Calculated properties

- beta-Si3N4, v_N–Al_Si pair, charge -1, Cs symmetry, local vibrational mode: the 2nd highest of 2, mostly of atoms other than the defect's Al, in a phonon gap: r2SCAN meta-GGA (remark: its lab check passed, but had no case like this) harmonic wavenumber shift Δν for ¹⁵N-for-¹⁴N substitution at one nitrogen atom 1.88 Å from the defect's aluminum -14.4 cm^-1
- monoclinic HfO2 (P21/c), La on Hf's site next to Zr on Hf's site, charge +1, spin 1, about C1 symmetry, nucleus: Hf with 7 O at 2.00 to 2.30 Å, 3.98 Å from the atom with the most spin: DD-PBE0 on HSE06 geometries spin-up minus spin-down electron count in the atom's Voronoi cell -0.013 electrons
- surface reaction CH2OH* → CHOH* + H* over η2-CuAl(001) (Al/Cu termination, b < c < a setting): harmonic transition-state theory on rev-vdW-DF2 (remark: this method missed its lab check on barriers) log₁₀ of the forward rate constant k_f (s⁻¹) at 200 °C -3.2, log₁₀ of the forward rate constant k_f (s⁻¹) at 300 °C -0.2, log₁₀ of the forward rate constant k_f (s⁻¹) at 400 °C 1.9, log10 of the site-normalized backward rate constant in s⁻¹ at unit coverages, 300 °C 5.9
- amorphous InGaZnO4 with a low mass density of 4.75 g cm⁻³, O atom (bonded to 2 In, 1 Ga and 1 Zn; 2.59 Å from the defect) at an O vacancy with one H 4.1 Å away (charge +1; as H on metal; the missing O was bonded to 2 Ga and 1 Zn; the metals nearest to the vacant site are Zn at 2.0 Å, Ga at 2.5 Å, Ga at 3.3 Å, In at 3.6 Å and In at 3.7 Å): LAK on r2SCAN geometries (remark: such values missed their lab check; a learned potential made the glass; includes a lasting rearrangement of the glass) ¹⁷O quadrupolar coupling constant C_Q 3.97 MHz